Simulation summary

Task: estimate the RPBE ΔSCF on r2SCAN+rVV10 geometries result for a surface Rh atom (bonded to H and 9 Rh, and to S of the adsorbate; 0.1 Å above the adsorbate-free surface's top heavy atom) beside reacted MeSH (split into CH3S (on Rh) and H (on Rh)) on pristine Rh(111) (1.01 nm⁻² coverage) (remark: its lab check passed, but had no case like this; other products may be lower).
Answer: Rh 3d5/2 binding energy (referenced to the Fermi level, calibrated to one measured line) 307.09 eV and binding energy offset of the rhodium 3d5/2 photoemission peak from the substrate's own peak -0.13 eV